Calculations on AlAs (F-43m) (stretched equally in all directions within (111), thickness unconstrained) with PBEsol (remark: not checked against measurements) yield an ideal biaxial tensile strength σ_id (first peak in true stress) of 13.8 GPa and a nominal equibiaxial strain at the stress maximum of 22 %.